Simulation summary

## TiWAl2 [Pmmm]
DFT-PBE results
formation enthalpy: -0.22 eV/atom

## Ge2In2O5 [P-3m1]
rVV10 results
formation enthalpy: -1.22 eV/atom

## GeSi6C [Pm]
DFT (LDA) results
formation enthalpy: 0.21 eV/atom

## PtPd2NiSi2 [P3m1]
DFT-PBEsol results
formation enthalpy: -0.59 eV/atom

## TaC [P-62m]
DFT-PBEsol results
formation enthalpy: -0.14 eV/atom
measured: TaC (Fm-3m): formation enthalpy = -34.6 kcal/mol (298 K)

## Ga2PSb [P-4m2], ordering with P-4m2 symmetry, 33% of pairs unlike
SevenNet-0 (machine-learned potential) results
formation enthalpy: -0.24 eV/atom

## Sr2ZrRuO6 [I4/m]
DFT-PBEsol results
formation enthalpy: -2.65 eV/atom

## WC-type NbN
DFT-r2SCAN results
formation enthalpy: -1.33 eV/atom
measured: NbN (phase not stated): formation enthalpy = -56.2 kcal/mol (298 K)

## NaMgAlS3 [C2/c]
DFT-r2SCAN results
formation enthalpy: -1.28 eV/atom

## CsTlClF2 [Imm2]
DFT-PBEsol results
remark: doubtful: it includes the strain energy of another functional's geometry
formation enthalpy: -1.94 eV/atom

## GaIn4N5 [R3m]
DFT-PBE results
formation enthalpy: 0.03 eV/atom

## Mg2TiSiO6 [R3]
SevenNet-0+D3(BJ) (machine-learned potential) results
formation enthalpy: -2.92 eV/atom

## Gd3AlB [Pm-3m]
DFT-PBE results
formation enthalpy: -0.12 eV/atom

## InGa2AlP4 [Pm]
PBE+D3 results
remark: doubtful: it includes the strain energy of another functional's geometry
formation enthalpy: -0.42 eV/atom

## Tl3PBr6 [Fm-3m]
DFT-PBE results
formation enthalpy: -0.65 eV/atom

## WZrS3Te [P-6m2]
MACE-MPA-0 (machine-learned potential) results
remark: doubtful: it includes the strain energy of another functional's geometry
formation enthalpy: -0.78 eV/atom

## SrAl2PbO6 [P4/mmm]
DFT (LDA) results
remark: doubtful: it includes the strain energy of another functional's geometry
formation enthalpy: -2.56 eV/atom

## AsBNP [P3m1]
DFT-PBEsol results
formation enthalpy: 0.22 eV/atom

## Sr5Co2MnO10 [Cm]
PBE+U results
formation enthalpy: -2.43 eV/atom

## CdSnO2 [P4/mmm]
DFT-PBEsol results
formation enthalpy: -0.98 eV/atom

## CsKWF6 [P42/mmc]
DFT (LDA) results
formation enthalpy: -2.73 eV/atom

## anatase HfO2
optB88-vdW results
formation enthalpy: -3.91 eV/atom
measured: HfO2 (monoclinic, P21/c): formation enthalpy = -1140 kJ/mol (298 K)

## Hf3NbO8 [Amm2]
MACE-MPA-0 (machine-learned potential) results
formation enthalpy: -3.40 eV/atom

## CdHgSSe [P3m1]
PET-OMAD-S+D3(BJ) (machine-learned potential) results
formation enthalpy: -0.36 eV/atom

## Mn3Co3Ga2 [P-4m2]
DFT-PBEsol results
formation enthalpy: -0.07 eV/atom

## Ag6Ni6MnO14 [R-3]
PBE+U results
formation enthalpy: -0.85 eV/atom

## CdMg4Se5 [I-4m2]
PW91 results
remark: doubtful: it includes the strain energy of another functional's geometry
formation enthalpy: -1.16 eV/atom

## Ni7Ge2Si2 [P3m1]
DFT-PBEsol results
formation enthalpy: -0.41 eV/atom

## Sn2S2SeTe [P3m1]
PBE+D3 results
formation enthalpy: -0.28 eV/atom

## Ca3NbCAs2 [P-6m2]
DFT-r2SCAN results
formation enthalpy: -0.49 eV/atom

## TiC [P3m1]
SevenNet-l3i5 (machine-learned potential) results
remark: doubtful: it includes the strain energy of another functional's geometry
formation enthalpy: 0.30 eV/atom
measured: TiC (NaCl type, Fm-3m): formation enthalpy = -184.1 kJ/mol (298 K)

## GdTi4Cu8 [I4/mmm]
PBE+U results
formation enthalpy: -0.06 eV/atom